{"formula": "MoTe2", "case": "neutral missing Mo atom (v_Mo) in a sheet, 36-atom simulation cell", "xc": "PBE", "work function [eV]": 4.52}
{"formula": "AgCuNiSn(110) surface", "sg": "F-43m", "case": "d_slab = 8.9 Å", "xc": "LDA", "work function [eV]": 4.72}
{"formula": "Hf4SeS3Te4", "case": "neutral Se-on-Te antisite (site 1 of 2) in a sheet, 36-atom cell", "xc": "r2SCAN", "remark": "doubtful", "work function [eV]": 4.72}
{"formula": "CaSb2(100) surface", "sg": "Cmcm", "case": "d_slab = 6.8 Å", "xc": "r2SCAN", "work function [eV]": 3.76}
{"formula": "fcc Ir", "sg": "Fm-3m", "case": "(001) surface, 17.3 Å film", "xc": "PBEsol", "work function [eV]": 5.66, "observed": "work function = 5.67 eV (fcc, single crystal, (001) face)"}
{"formula": "Ta2C(11-20) surface", "sg": "R-3m", "case": "d_slab = 4.6 Å", "xc": "PBE", "work function [eV]": 3.38}
{"formula": "TaNb3", "sg": "Fm-3m", "case": "(110) surface, 11.7 Å film", "xc": "WC+SOC", "work function [eV]": 4.65}
{"formula": "YTiSi", "sg": "P4/nmm", "case": "(100) surface, 4.0 Å film", "xc": "PBE", "work function [eV]": 3.13}
{"formula": "MgW", "case": "(100) slab, thickness: approx. 12 Å", "xc": "PBEsol", "work function [eV]": 3.67}
{"formula": "MoSeTe", "sg": "P2_1/m", "case": "free-standing 2D crystal, 3L", "xc": "r2SCAN+D3(BJ)", "work function [eV]": 4.79}
{"formula": "RuIrSi2(110) surface", "sg": "P4/mmm", "case": "d_slab = 19.0 Å", "xc": "r2SCAN+SOC", "work function [eV]": 4.84}
{"formula": "TaGa2Al", "case": "(100) film, about 8 Å thick, with In for the outermost Al", "xc": "PBE", "work function [eV]": 4.18}
{"formula": "PdNiGeSi(100) surface", "sg": "Pmn2_1", "case": "d_slab = 3.4 Å", "xc": "LDA", "work function [eV]": 4.81}
{"formula": "NbSe2", "sg": "P6_3/mmc", "case": "free-standing 2D crystal, 2L", "xc": "PBE+D3(BJ)", "remark": "doubtful", "work function [eV]": 5.54}
{"formula": "α-MoGe2(001) surface", "case": "d_slab = 8.5 Å", "xc": "PBE", "work function [eV]": 4.02}
{"formula": "GaAl3As3Bi(11-20) surface", "sg": "R3m", "case": "d_slab = 6.2 Å", "xc": "PBEsol", "work function [eV]": 4.91}